Calculated properties

W₃MoS₆Se₂ (space group #8), neutral vacancy on the S sublattice (site 5 of 6), supercell size: 36 atoms
functional: PBE+D3(BJ)
average outward displacement of the defect's nearest neighbors: -0.021 Å
displacement d_max of the most displaced host atom: 0.091 Å

SnGe₅ (11-20) surface (space group #156), slab thickness 4.2 Å, H-passivated
functional: rev-vdW-DF2
valence band maximum below the vacuum level: 5.12 eV

MoRu3Si4 (space group P-6m2)
functional: PBE
remark: doubtful: it includes the strain energy of another functional's geometry
formation energy: -0.40 eV atom⁻¹

InAl2P3 (space group Imm2), neutral P vacancy (next to 2 Al and 2 In), 30-atom cell, from the pure elements
functional: revPBE
remark: doubtful: it includes the strain energy of another functional's geometry
E_f: 2.79 eV

Sc₂InN₃ (space group #164), Al substitutional on In, sublattice concentration 1/6
functional: PBE
remark: doubtful
substitutional energy: -2.35 eV

B1 CdO (110) surface, 10.1 Å thick
functional: PBEsol
remark: doubtful: it includes the strain energy of another functional's geometry
surface energy σ: 1.34 J/m^2
lab value: CdO (Fm-3m): mean surface energy = 0.5 J/m² (rough surface enthalpy from heat of dissolution of powder, heat of solution calorimetry)

Cd3S2Se (space group Imm2), (010) surface, 12.6 Å film
functional: r²SCAN
valence band maximum below the vacuum level: 6.03 eV

In (space group Im-3m), Pb substituting for In, 1 in 32
functional: SevenNet-0 (machine-learned potential)
substitutional energy: -0.02 eV

Ba₃EuO₄ (space group #221)
functional: PBE
remark: doubtful: the cell and its end members may not have kept one structure
mixing energy relative to EuO and BaO in the Fm-3m structure: 66.54 meV atom⁻¹

Ga₄P₃As (space group #8)
functional: LDA
V/N: 20.6 Å³ per atom

CrN (space group I4/mmm)
functional: LDA
density of states within about 0.4 eV of the Fermi energy: 0.797 states/eV per atom
maximum spin magnetic moment on a single atom: 1.541 Bohr magnetons
lab value: CrN (phase not stated): ordered moment = 2.36 μB (for Cr, 4.2 K, low-temperature distorted phase, neutron diffraction)

PbMgSeTe (space group #160), neutral vacancy on the Se sublattice, 28-atom supercell, elemental reference states
functional: PET-OMAD-S (machine-learned potential)
E_f: 2.64 eV

MnPS₃ (space group #12), vanadium substitutional on Mn, sublattice concentration 1/6
functional: TPSS
total spin magnetic moment of the cell: 2 Bohr magnetons
maximum spin magnetic moment on a single atom: 4.244 Bohr magnetons

AgCoNiAl₃ (11-20) surface (space group #156), 8.4 Å thick
functional: PET-OMat-S (machine-learned potential)
surface energy σ: 1.22 J/m^2

HfZrO₄ (space group #31), neutral vacancy on the Zr sublattice, supercell size: 24 atoms
functional: r²SCAN
theoretical widest band gap in the vicinity of the Fermi level: 3.021 eV
theoretical ε(lowest unoccupied) − ε(highest occupied): 0.627 eV

CaHfO2F2 (space group R3m), (11-20) surface, 3.7 Å film
functional: PBE
E_vac − E_CBM: 1.73 eV